Simulation summary

formula	symmetry	case	theory	maximum site-projected spin moment [μ_B]
TaTi2O6(001) surface	P42/mnm	4.5 Å slab	hybrid DFT (HSE06)	0.369